We ran r2SCAN+rVV10 on RbPuTe4 (P4/nbm) and found that its heat of formation is -1.00 eV per atom.
We ran r2SCAN meta-GGA on SrHClF2 (P21/m) and found that its heat of formation is -2.83 eV per atom.